We ran PBEsol on the (10-10) surface of NiSrSi2 [R-3m] (5.6 Å film) (remark: doubtful) and found that its DOS within ~0.2 eV of EF is 0.416 states/eV per atom. We ran r2SCAN on a neutral Se vacancy in a sheet of ZrSeTe (36-atom cell, from the pure elements) and found that its formation enthalpy is 3.11 eV. When TiTa3Mg4N8 [R-3m] is calculated with r2SCAN, the DOS within ~0.4 eV of EF is 0.270 states/eV per atom. When chlorine on the oxygen site (Cl_O) in RhMgSr2O6 [R-3] (1 in 18) is calculated with LDA (remark: not the ground state), the DOS within ~0.4 eV of EF is 0.634 states/eV per atom, the degree of spin polarisation around EF is -1.42 %, the net spin magnetisation per cell is 1.356 μ_B and the largest single-site spin moment (m_max) is 0.407 μ_B. When Cr3AgO8 [P-1] is calculated with HSE12, the calculated largest Eg near the Fermi energy is 2.533 eV, the calculated HOMO-LUMO energy gap ΔEHL is 2.533 eV and the largest single-site spin moment (m_max) is 2.538 μ_B. We ran PBEsol+D3(BJ) on the (100) surface of SrAu2SnS4 [I222] (16.2 Å film) and found that its electron affinity is 4.23 eV. When a neutral vacant sulfur site (Va_S) (site 2 of 8) in ordered ZrW0.5Mo0.5S4 [Pm] (24-atom cell, from the pure elements) is calculated with HSE06+D3(BJ) (remark: doubtful: it includes the strain energy of another functional's geometry), the formation enthalpy is 2.96 eV. We ran r2SCAN on ruthenium on the niobium site (Ru_Nb) (6-fold site) in Nb4Ba5O15 [P-3m1] (1 in 4) and found that its net spin magnetisation per cell is 3 μ_B.